First-principles data

formula  system  functional  remark  result
fluorite calcium fluoride  Ru interstitial defect (Ru_i)  HSE06 hybrid DFT  -  distance between Ru and its nearest neighbor F in the +4 charge state 2.01 angstrom; distance between Ru and its nearest neighbor F in the +3 charge state 2.02 angstrom; distance between Ru and its nearest neighbor F in the +2 charge state 2.08 angstrom; distance between Ru and its nearest neighbor F in the +1 charge state 2.36 angstrom; distance between Ru and its nearest neighbor F in the 0 charge state 2.39 angstrom; distance between Ru and its nearest neighbor F in the -1 charge state 2.06 angstrom
rutile magnesium fluoride  substitutional Ru on the Mg site (Ru_Mg)  DD-RSH-CAM  this charge state isn't settled  distance between Ru and its nearest neighbor F in the 0 charge state 2.06 angstrom; displacement of Ru from the lattice site in charge state 0 0.01 angstrom; distance between Ru and its nearest neighbor F in the -1 charge state 2.24 angstrom; displacement of Ru from the lattice site in charge state -1 0.00 angstrom; distance between Ru and its nearest neighbor F in the -3 charge state 2.26 angstrom; displacement of Ru from the lattice site in charge state -3 1.54 angstrom